According to r²SCAN, Ba3Gd2O7 (I4/mmm) has an average volume per atom of 17.8 Å³/atom.
According to r2SCAN+rVV10, La2CoSb3 (P-1) has an average volume per atom of 28.6 Å³/atom.